{"compound": "pristine Rh(111)", "system": "surface Rh atom (bonded to 9 Rh, and to C of the adsorbate; 0.1 Å above the adsorbate-free surface's top heavy atom; one of 2 alike) beside the adsorbed product of the step Cu(acac)2 → Cu(acac)* + acac*, adsorption density 1.01 nm⁻²", "method": "r2SCAN on r2SCAN+rVV10 geometries", "remark": "the product may have lower forms", "atoms-in-molecules (AIM) charge on Rh in the ground state [e]": 0.08, "final-state Bader charge of Rh, including the core-hole charge [e]": -0.05, "initial-state ΔBE(Rh 3d5/2) range across like atoms (max − min) [eV]": 0.13}